Si, substitutional Ga atom (Ga$_{Si}$), 1 out of 32 | optB86b-vdW (remark: doubtful: it includes the strain energy of another functional's geometry) | ΔE$_{sub}$ 0.59 eV
kesterite Cu$_{2}$ZnSiSe$_{4}$, Au incorporated on the Zn sublattice (Au$_{Zn}$), 1 out of 4 | PBEsol+D3 (remark: doubtful: it includes the strain energy of another functional's geometry) | ΔE$_{sub}$ 1.80 eV
beta-TaNO, F incorporated on the O sublattice (F$_{O}$), 1 out of 8 | SCAN (remark: doubtful: it includes the strain energy of another functional's geometry) | ΔE$_{sub}$ 0.74 eV
tetragonal BiOI (P4/nmm), Ti substituting for Bi, 1 in 8 | PET-OMat-S+D3(BJ) (machine-learned potential) | ΔE$_{sub}$ -2.14 eV
gamma-Ge$_{3}$N$_{4}$, Al incorporated on the Ge sublattice (Al$_{Ge}$) (4-fold site), 1 out of 12 | DFT-PBEsol | ΔE$_{sub}$ -0.78 eV
Na$_{3}$BP$_{2}$ (P2$_{1}$/c, #14), Ge incorporated on the P sublattice (Ge$_{P}$) (site 2 of 2), 1 out of 8 | optB88-vdW (remark: doubtful: it includes the strain energy of another functional's geometry) | ΔE$_{sub}$ 2.07 eV
GaAl$_{2}$As$_{3}$ (P3m1, #156), In incorporated on the Ga sublattice (In$_{Ga}$) (site 2 of 2), 1 out of 8 | DFT-PBE | ΔE$_{sub}$ 0.35 eV
Li$_{6}$SbBi (R$\bar{3}$m, #166), Sn incorporated on the Bi sublattice (Sn$_{Bi}$), in-plane biaxial strain of -0.5%, (0001) orientation (pseudocubic {111}), 1-in-4 substitution | r²SCAN+rVV10 (remark: doubtful: it includes the strain energy of another functional's geometry) | ΔE$_{sub}$ 0.94 eV